DFT results

Within LAK on r²SCAN geometries, an O atom (bonded to 1 In, 1 Ga and 1 Zn at 1.80 to 2.14 Å) in In-Ga-Zn oxide (amorphous, 2:3:1 metal atomic ratio) (non-defective cell, melt-quench realization 2) (remark: such values missed their lab check; a learned potential made the glass) is found to have a nuclear quadrupole coupling constant C_Q of ¹⁷O of 4.53 MHz.
An O atom (bonded to 2 In and 1 Ga; 2.86 Å from the defect) at an O vacancy holding two H (charge 0; as two H on metals; the missing O was bonded to 2 In and 1 Ga; nearest metals In at 2.0 Å, Ga at 2.0 Å, In at 2.9 Å, Ga at 3.6 Å and Ga at 3.9 Å) in amorphous InGaZnO4 was studied in DFT-r2SCAN (remark: such values missed their lab check; a learned potential made the glass; includes a lasting rearrangement of the glass), where its nuclear quadrupole coupling constant C_Q of ¹⁷O equals 5.13 MHz and its quadrupole asymmetry parameter η equals 0.22.
Within DFT-r2SCAN, an O atom (bonded to 2 Ga and 1 Zn; 3.10 Å from the defect) at an O vacancy holding one H (charge -1; as H on metal; the missing O was bonded to 2 Ga and 2 Zn; nearest metals Ga at 1.4 Å, Ga at 1.7 Å, Ga at 2.1 Å, Ga at 3.0 Å and Ga at 3.6 Å) in amorphous Ga-Zn-O with Ga:Zn = 5:1 (remark: such values missed their lab check; a learned potential made the glass; metals trap two of the electrons, and in HSE06 such forms are almost never as stable as charge +1) is found to have a nuclear quadrupole coupling constant C_Q of ¹⁷O of 5.93 MHz and a quadrupole asymmetry parameter η of 0.52.
An O atom (bonded to 1 In and 2 Ga at 1.81 to 2.38 Å) in In-Ga-Zn oxide (amorphous, 1:1:2 metal atomic ratio) (non-defective cell, melt-quench realization 2) was studied in LAK on r²SCAN geometries (remark: such values missed their lab check; a learned potential made the glass), where its nuclear quadrupole coupling constant C_Q of ¹⁷O equals 4.30 MHz.
Within DFT-r2SCAN, an O atom (bonded to 1 In, 1 Ga and 1 Zn at 1.83 to 2.11 Å) in amorphous In-Ga-Zn oxide (In:Ga:Zn = 2:2:1) (defect-free, quenched sample 8) (remark: such values missed their lab check; a learned potential made the glass) is found to have a nuclear quadrupole coupling constant C_Q of ¹⁷O of 3.26 MHz and a quadrupole asymmetry parameter η of 0.82.
An O atom (bonded to 2 In and 1 Ga at 1.88 to 2.09 Å) in amorphous In-Ga-O with In:Ga = 1:1 (non-defective cell, melt-quench realization 1) was studied in DFT-r2SCAN (remark: such values missed their lab check; a learned potential made the glass; the sign means little, as η is near 1), where its nuclear quadrupole coupling constant C_Q of ¹⁷O equals 4.98 MHz and its quadrupole asymmetry parameter η equals 0.93.
Within LAK on r²SCAN geometries, an O atom (bonded to 2 Ga and 2 Zn at 1.89 to 2.20 Å) in amorphous Ga-Zn-O with Ga:Zn = 2:1 (non-defective cell, melt-quench realization 2) (remark: such values missed their lab check; a learned potential made the glass) is found to have a nuclear quadrupole coupling constant C_Q of ¹⁷O of 2.83 MHz.
An O atom (bonded to 3 Ga; 3.50 Å from the defect) at an O vacancy holding one H (charge +1; as H on metal; the missing O was bonded to 4 Ga; nearest metals Ga at 1.8 Å, Ga at 2.1 Å, Ga at 2.2 Å, Ga at 2.3 Å and Ga at 3.4 Å) in a-Ga2O3 was studied in DFT-r2SCAN (remark: such values missed their lab check; a learned potential made the glass), where its nuclear quadrupole coupling constant C_Q of ¹⁷O equals 3.66 MHz and its quadrupole asymmetry parameter η equals 0.50.
Within DFT-r2SCAN, an O atom (bonded to 3 In and 1 Ga; 3.25 Å from the defect) at interstitial H (charge -1; as H on metal; nearest metals In at 1.8 Å, In at 2.2 Å, Ga at 2.3 Å, In at 2.6 Å and Ga at 3.5 Å) in amorphous In-Ga-O with In:Ga = 2:1 (remark: such values missed their lab check; a learned potential made the glass; usually not the lowest form at this charge) is found to have a nuclear quadrupole coupling constant C_Q of ¹⁷O of -2.19 MHz and a quadrupole asymmetry parameter η of 0.80.
Within HSE06 on r²SCAN geometries, an O atom (bonded to 1 In, 1 Ga and 2 Zn; to 1 In, 1 Ga and 1 Zn without the defect; 2.77 Å from the defect) at an O vacancy holding two H (charge +2; as one H on metal and a hydroxyl; the missing O was bonded to 1 In, 1 Ga and 2 Zn; nearest metals Zn at 1.7 Å, Ga at 2.0 Å, Zn at 2.1 Å, In at 3.0 Å and Ga at 3.4 Å) in In-Ga-Zn oxide (amorphous, 3:1:2 metal atomic ratio) (remark: such values missed their lab check; a learned potential made the glass; includes a lasting rearrangement of the glass) is found to have a nuclear quadrupole coupling constant C_Q of ¹⁷O of -2.52 MHz.
Within LAK on r²SCAN geometries, an O atom (bonded to 3 In and 1 Zn at 2.00 to 2.22 Å) in In-Ga-Zn oxide (amorphous, 5:1:3 metal atomic ratio) (non-defective cell, melt-quench realization 2) (remark: such values missed their lab check; a learned potential made the glass; the sign means little, as η is near 1) is found to have a nuclear quadrupole coupling constant C_Q of ¹⁷O of 2.09 MHz.
Within HSE06 on r²SCAN geometries, an O atom (bonded to 1 Ga and 3 Zn at 1.86 to 2.15 Å) in amorphous In-Ga-Zn oxide (In:Ga:Zn = 4:2:3) (defect-free, quenched sample 4) (remark: such values missed their lab check; a learned potential made the glass; the sign means little, as η is near 1) is found to have a nuclear quadrupole coupling constant C_Q of ¹⁷O of 2.20 MHz.
An O atom (bonded to 1 In, 1 Ga and 1 Zn; 3.03 Å from the defect) at interstitial H (charge -1; as H on metal; nearest metals Zn at 1.6 Å, Zn at 1.7 Å, Ga at 2.8 Å, Zn at 3.3 Å and Ga at 3.3 Å) in In-Ga-Zn oxide (amorphous, 2:1:2 metal atomic ratio) was studied in LAK on r²SCAN geometries (remark: such values missed their lab check; a learned potential made the glass; usually not the lowest form at this charge), where its nuclear quadrupole coupling constant C_Q of ¹⁷O equals 4.48 MHz.
Within r²SCAN with semicore states, an O atom (bonded to 1 In and 3 Zn at 1.96 to 2.22 Å) in amorphous In-Ga-Zn oxide (In:Ga:Zn = 5:1:6) (defect-free, quenched sample 3) (remark: such values missed their lab check; a learned potential made the glass) is found to have a nuclear quadrupole coupling constant C_Q of ¹⁷O of -1.28 MHz.
Within r²SCAN with semicore states, an O atom (bonded to 2 In and 1 Ga at 1.80 to 2.19 Å) in In-Ga-Zn oxide (amorphous, 2:1:1 metal atomic ratio) (non-defective cell, melt-quench realization 1) (remark: such values missed their lab check; a learned potential made the glass) is found to have a nuclear quadrupole coupling constant C_Q of ¹⁷O of 5.46 MHz.
Within DFT-r2SCAN, an O atom (neighbours Ga at 1.86 Å (which has 4 O), Ga at 1.92 Å (5 O), In at 2.08 Å (6 O); 2.45 Å from the defect) at interstitial H (charge -1; as H on metal; nearest metals Zn at 1.7 Å, Ga at 1.9 Å, Ga at 2.5 Å, Ga at 2.8 Å and Zn at 3.1 Å) in amorphous In-Ga-Zn oxide (In:Ga:Zn = 1:2:1) (remark: such values missed their lab check; a learned potential made the glass; usually not the lowest form at this charge; includes a lasting rearrangement of the glass) is found to have a nuclear quadrupole coupling constant C_Q of ¹⁷O of 4.34 MHz and a quadrupole asymmetry parameter η of 0.72.